Task: estimate the r²SCAN+D3(BJ) result for trigonal Zr3SSe3Te2 (P3m1) (+2.4% biaxial strain in the (0001) plane, other dimensions held).
Answer: average nearest-neighbor distance ⟨dNN⟩ 2.726 Å, min. S–1NN distance 2.604 Å and maximum first-shell S–neighbour separation r_max 2.604 Å

Q: What does HSE06 give for YScTa2O8 (I-4) (on the lattice of YLuTa2O8)?
A: The average nearest-neighbor distance ⟨dNN⟩ is 1.954 Å and the average Sc-site bond length (8 nearest neighbors) is 2.298 Å.